Computed values

GdCo5 in P6/mmm was studied in PBE, where its lattice parameter a equals 4.930 angstrom, its lattice constant c equals 3.954 angstrom, its density equals 9.018 g/cm³ and its average distance from each atom to its closest neighbor equals 2.504 angstrom. Experiment gives it a = 4.976, c = 3.973 Å and a density of 8.828 g/cm³ (CaCu5 type, X-ray density). Within PBE, In2GaAlP4 in R3m (-1.2% uniaxial strain along [11-20]) is found to have a lattice parameter a of 4.050 angstrom, a lattice constant c of 39.87 angstrom, a density of 3.991 g/cm³, an average distance from each atom to its closest neighbor of 2.425 angstrom, a minimum first-shell coordination distance d_min of In of 2.518 angstrom and a longest In–neighbour distance in the first coordination sphere of 2.580 angstrom.